Compound  System  Theory  Remark  Core-level C 1s binding-energy shift (relative to C bonded to 3 H and C in gaseous Al(iBu)3, a mean over 6 such atoms) [eV]  Initial-state part of the C 1s shift (relative to C bonded to 3 H and C in gaseous Al(iBu)3, a mean over 6 such atoms) [eV]  Final-state (screening) part of the C 1s shift (relative to C bonded to 3 H and C in gaseous Al(iBu)3, a mean over 6 such atoms) [eV]
low-cristobalite SiO$_{2}$ (101) facet terminated by single silanols at 4.9/nm²  C atom (bonded to 3 H and C; one of 6 alike) of intact adsorbed Al(iBu)3, coverage 0.61 per nm²  r2SCAN ΔSCF on r2SCAN+rVV10 geometries  not checked against measurements  -0.70  -0.15  -0.55